First-principles data

crystal, symmetry, system, theory, remark, result
Sc2Zn2O5, R3m, "neutral Zn-on-Sc antisite (5-fold site), 36-atom cell", r²SCAN+rVV10, -, net spin magnetic moment per cell 1 μ_B; highest spin magnetic moment among all atomic sites 0.216 μ_B
MnBi2GeS6, R3, "neutral Bi vacancy (site 1 of 2), 30-atom cell", r²SCAN+rVV10, "not the ground state; doubtful: the cells may differ in a second way, such as a distortion that only some of them made, so their differences needn't come from the stated change", net spin magnetic moment per cell 10 μ_B; highest spin magnetic moment among all atomic sites 4.203 μ_B
Ni4AuIn, F-43m, "neutral Ni vacancy, 24-atom cell", PBEsol+SOC, doubtful, net spin magnetic moment per cell 2.491 μ_B
silver aluminum sulfide, P3m1, "bismuth substitutional on sulfur (4-fold site), with 5.56% bismuth", PBEsol, "doubtful: the moment doesn't fit the electron count, so bands are partly filled on this k-mesh", net spin magnetic moment per cell 0.704 μ_B; highest spin magnetic moment among all atomic sites 0.131 μ_B
thorium nitride chloride, P4/nmm, "selenium substitutional on chlorine, 1 of 16 replaced", PBEsol, "doubtful: the moment doesn't fit the electron count, so bands are partly filled on this k-mesh", net spin magnetic moment per cell 0.586 μ_B; highest spin magnetic moment among all atomic sites 0.071 μ_B
tausonite (strontium titanate), -, "silicon substitutional on oxygen, 1 of 24 replaced", PBEsol, "doubtful: the moment doesn't fit the electron count, so bands are partly filled on this k-mesh", net spin magnetic moment per cell 1.889 μ_B; highest spin magnetic moment among all atomic sites 0.510 μ_B
beta-lead(II) oxide, -, "sodium substitutional on lead, 1 of 16 replaced", HSE06, doubtful, net spin magnetic moment per cell 1 μ_B
KBOC, R3m, "barium substitutional on potassium, 1 of 9 replaced", MS-PBEl, -, net spin magnetic moment per cell 0.999 μ_B; highest spin magnetic moment among all atomic sites 0.196 μ_B